Calculated properties

1. RbAg3In2 [#63]: phonons alone in r²SCAN, at 300 K electron MFP at 300 K (r²SCAN, incl. SOC correction if any) 6.6 nm, resistivity due to phonon scattering at 300 K, calculated with the r2SCAN functional and any correction for spin-orbit interaction 48.78 μΩ-cm
2. Heusler Co2TaAl: DFT-r2SCAN mass density 10.42 g/cm3, energy relative to competing phases -102 meV atom⁻¹, cohesive energy of the solid 5.75 eV per atom, N(EF) 0.19 per eV per atom
3. MgZr2N [#166]: r²SCAN, from the optical spectrum free-carrier plasma energy 3.57 eV
4. GaAsO4 [#14]: DFT-r2SCAN lattice contribution to the thermal conductivity along a at 300 K (Boltzmann transport, r2SCAN functional) 22.07 W/m-K, b-axis κl at T = 300 K obtained by solving the BTE with the r²SCAN functional 19.89 W/m-K, lattice thermal conductivity along the c axis at 300 K (BTE, r2SCAN) 23.65 W/m-K, MFP below which phonons contribute 50% of κ_lat at 300 K (r²SCAN, BTE) 48.1 nm, isotope-pure κph at T = 300 K, averaged over directions (BTE, r2SCAN) 23.31 W/m-K, Γ_4ph/Γ_total of heat-carrying phonons at 300 K (r2SCAN, BTE) 3.9 %
5. CsSO3F [#14]: DFT-HSE06 calculated Eg 7.6 eV
6. WMoB2 [#38]: DFT-r2SCAN cell volume per atom 10 Å^3/atom
7. jarosite-type NaV3(SO4)2(OH)6: r²SCAN+U shear elastic modulus 39 GPa, Young's modulus of elasticity 97 GPa
8. GaAl2P3 [#9]: r²SCANh, of the electrons alone, at long wavelengths linear birefringence 0.003, index of refraction (n) 2.767